Simulation summary

Q: What does PBEsol on HSE06 geometries give for the Na_Mg–N_O pair in B1 magnesium monoxide (charge -1, spin 1/2, about C4v symmetry, nucleus: Mg with 5 O at 2.05 to 2.11 Å and 1 N at 2.10 Å, 2.1 Å from the atom with the most spin) (remark: the isotropic part lacks core polarization)?
A: The isotropic ²⁵Mg hyperfine coupling a is -10.5 MHz and the axial ²⁵Mg hyperfine coupling b (A∥ = a + 2b) is -2.35 MHz.